Simulation summary

At the r2SCAN level, Ta5W2C7 (R-3m) (at 5 GPa) shows an a of 3.122 Å, a lattice constant c of 53.48 Å, a calculated density of 14.97 g cm⁻³, an avg. NN distance rNN of 2.195 Å, a shortest center-to-vertex distance in the C coordination polyhedron of 2.153 Å and a first-shell C bond distance (max.) of 2.229 Å.